First-principles data

The (101) surface of ScFe4Al8 (I4/mmm) (ending in Al over Al and Fe2Al2) was studied in r2SCAN, where its work function equals 4.20 eV.